Simulation summary

| crystal | case | functional | remark | result |
|---|---|---|---|---|
| a-ZrO$_2$/a-Al$_2$O$_3$ stack | Zr atom (bonded to 5 O at 2.01 to 2.12 Å; 3.6 Å from the defect's centre; 0.8 Å into the amorphous ZrO2 from the interface) at an O vacancy (charge +2; 4.1 Å into the amorphous ZrO2 from the interface) in a stack | HSE06 ΔSCF | atoms' shifts narrowly missed their lab check; one small model of the interface; includes a wider rearrangement of the stack | defect-induced shift in the Zr 3d binding energy of the same atom 0.68 eV |
| orthorhombic Hf$_{0.5}$Zr$_{0.5}$O$_2$(100) film on an amorphous SiO$_2$ substrate | Zr atom (bonded to 6 O at 2.09 to 2.29 Å; 2.1 Å from the defect's centre; 4.1 Å into the orthorhombic Hf0.5Zr0.5O2 from the interface) at an O vacancy (charge 0; 3.0 Å into the orthorhombic Hf0.5Zr0.5O2 from the interface) in a stack | PBEsol ΔSCF on HSE06 geometries | atoms' shifts narrowly missed their lab check; one small model of the interface; the alloy is an ordered stand-in | defect-induced shift in the Zr 3d binding energy of the same atom -0.55 eV; initial-state component of the Zr 3d CLS vs. the same atom in the defect-free cell -0.05 eV; ΔE$_B$^final(Zr 3d), screening term only, vs. the same atom without the defect -0.50 eV |
| 2H-AlN | Zr–N complex ($\mathrm{Zr_{Al}}$–$\mathrm{N_{i}}$), charge -2, atom: Zr with 6 N at 2.09 to 2.94 Å, part of the defect | r2SCAN ΔSCF | such values missed their lab check, which had only other elements | Zr 3d BE shift referenced to the zirconium-on-aluminum defect with charge +1 -2.41 eV; initial-state contribution to the Zr 3d core-level shift relative to substitutional Zr on the Al site in charge state +1 -2.24 eV; core-hole screening contribution to the Zr 3d binding-energy shift with respect to substitutional Zr_Al with charge +1 -0.17 eV |